First-principles data

* LiRhS2 (P-3m1): WC calculated smallest direct gap 0.990 eV
* Fe2CoIr6 (P-31m), +3% biaxial strain in the (0001) plane: PET-OMat-S (machine-learned potential) energy relative to the unstrained cell 41.92 meV/atom, mean in-plane stress, positive in tension 15.51 GPa